1. Sn2TlCd2Ni6 (space group R-3m, #166): DFT-r2SCAN shear modulus 33 GPa, Young's modulus 87 GPa